First-principles data

formula; symmetry; functional; remark; formation energy [eV/atom]
CdF₆Hf; #148; PET-MAD-S 1.6 (machine-learned potential); doubtful: it relaxed to a cell whose proportions differ from the given one's by over 8%; -3.48
BaCuMg; #129; r2SCAN+rVV10; doubtful: it includes the strain energy of another functional's geometry; 0.00
Nb₂Ru; #139; LDA; -; -0.13
AgAl₄Ni; #156; PET-OMat-S (machine-learned potential); -; -0.16
SnIn4S7; P-3m1; rev-vdW-DF2; -; -0.63
Co₇Ir; #123; PET-OMat-S (machine-learned potential); -; 0.11
Y2ScInN4; Pmm2; PET-OMat-S (machine-learned potential); -; -1.28
Mg2ScPd3; P4/mmm; HSE06; doubtful: it includes the strain energy of another functional's geometry; -0.94
CoNi; #129; HSE06; doubtful: it includes the strain energy of another functional's geometry; -0.02
Ta2NbW5; Amm2; PBEsol; -; -0.09
Cs₂I₆Nb; #225; SCAN+rVV10; doubtful: it includes the strain energy of another functional's geometry; -1.33
CoGeMn; #189; LDA; doubtful: it includes the strain energy of another functional's geometry; -0.12